First-principles data

## AgF12Ta2 in P-1, (101)-oriented surface, terminated by 2 F over F, from the bulk band edges
r²SCAN+rVV10 results
E_vac − E_CBM: 8.07 eV